DFT results

RPBE on rescaled r²SCAN geometries predicts that (0001) cleavage through a layer of substitutional Co on Ru sites in Ru (elemental ruthenium) (P63/mmc, #194) (1 Co per 4 primitive in-plane unit cells (planar density 3.95 × 10¹⁴ cm⁻²), electrically neutral cell, fracture plane between layers initially 2.13 Å apart) (remark: the same calculation in r2SCAN missed its lab check; may be of another magnetic state) has a change in the relaxed work of separation per Co atom (its segregation energy from the crystal to the new surface, negative if it embrittles) of -0.26 eV and a relative change in the relaxed work of separation (from the pure crystal's) of -3.3 %.